formula & case & functional & remark & result \\
\hline
Pt in place of one Si atom 1.4 Å below the Si-terminated MnP-type RhSi(011) surface & axes b < a < c, Pt relaxes off the site & RPBE on rescaled rev-vdW-DF2 geometries & the same calculation in rev-vdW-DF2 missed its lab check on pure metals & substitutional formation energy E_form (Pt supplied by solid platinum, Si removed to solid silicon) 2.17 eV; segregation energy relative to the equivalent site 4.2 Å below the surface (negative if this site is favored) -0.73 eV \\
W in place of one Ru atom 0.8 Å below the stepped Ru(10-15) surface & - & rev-vdW-DF2 & this method missed its lab check on pure metals & substitutional formation energy E_form (W supplied by solid tungsten, Ru removed to solid ruthenium) -0.29 eV; segregation energy relative to the equivalent site 3.9 Å below the surface (negative if this site is favored) 0.06 eV \\
substitutional F on the Si site 3.5 Å below the Ni-terminated δ-Ni2Si(100) surface & indices refer to a cell with b < a < c & RPBE on rescaled rev-vdW-DF2 geometries & the same calculation in rev-vdW-DF2 missed its lab check on pure metals; the clean slab may be magnetic & substitutional formation energy E_f (μ_F from gaseous HF minus 1/2 H2, μ_Si from bulk solid Si) 4.14 eV \\
Ru_Mo substitutional defect in the outermost plane of the stepped Mo(321) facet & - & rev-vdW-DF2 & this method missed its lab check on pure metals & substitutional formation energy E_form (Ru supplied by solid ruthenium, Mo removed to solid molybdenum) -0.21 eV; segregation energy relative to the equivalent site 4.0 Å below the surface (negative if this site is favored) -0.73 eV \\
substitutional niobium on an tantalum site in a-Ta2N & average over sites & PBEsol on r²SCAN geometries & not checked against measurements; a learned potential made the glass & substitutional energy with respect to bulk niobium and bulk tantalum -0.09 eV \\
Ge in place of one Co atom 3.8 Å below the Si-terminated CoSi2(111) surface & - & r²SCAN+rVV10 on rescaled rev-vdW-DF2 geometries & the same calculation in rev-vdW-DF2 missed its lab check on pure metals; the thin clean slab is slightly more stable with its upper planes slid & substitution energy of Ge for Co relative to solid Ge and ferromagnetic bulk Co 2.19 eV \\
single Sn_Si defect 0.5 Å beneath the Si-terminated t-WSi2(112) surface & - & BEEF-vdW on rescaled rev-vdW-DF2 geometries & the same calculation in rev-vdW-DF2 missed its lab check on pure metals & energy to substitute tin for silicon, with solid α-tin and solid silicon as reservoirs 0.22 eV; segregation energy relative to the equivalent site 4.4 Å below the surface (negative if this site is favored) -2.00 eV \\
Cl substituting for one Si atom at a depth of 0.6 Å in Si-terminated C54 TiSi2(111) & c > b > a cell setting, Cl does not stay on the site when relaxed & RPBE on rescaled rev-vdW-DF2 geometries & the same calculation in rev-vdW-DF2 missed its lab check on pure metals; the clean surface is partly reconstructed & substitutional formation energy E_f (μ_Cl from gaseous HCl minus 1/2 H2, μ_Si from bulk solid Si) -0.24 eV; segregation energy relative to the equivalent site 4.4 Å below the surface (negative if this site is favored) -2.92 eV \\
substitutional silicon on an tantalum site in a-Ta50N32O18 & average over sites & r2SCAN meta-GGA & not checked against measurements; a learned potential made the glass & substitutional energy with respect to bulk silicon and bulk tantalum 1.43 eV \\
one carbon atom incorporated on the silicon sublattice of TiSi at 5.0 Å below the Si/Ti-terminated (210) face & axes b < c < a & RPBE on rescaled rev-vdW-DF2 geometries & the same calculation in rev-vdW-DF2 missed its lab check on pure metals & substitutional defect formation energy (μ_C from gaseous CH4 minus 2 H2, μ_Si from bulk solid Si) 3.34 eV \\
one silver atom incorporated on the aluminum sublattice of IrAl at 4.4 Å below the Al/Ir-terminated (110) face & - & RPBE on rescaled rev-vdW-DF2 geometries & the same calculation in rev-vdW-DF2 missed its lab check on pure metals & substitutional formation energy E_form (Ag supplied by solid silver, Al removed to solid aluminum) 3.39 eV \\
B in place of one Si atom 0.6 Å below the Si-terminated hexagonal MoSi2(10-11) surface & - & rev-vdW-DF2 & this method missed its lab check on pure metals & substitutional incorporation energy (B source: gaseous BH3 minus 3/2 H2, Si sink: crystalline Si) 0.26 eV; segregation energy relative to the equivalent site 4.5 Å below the surface (negative if this site is favored) -0.09 eV \\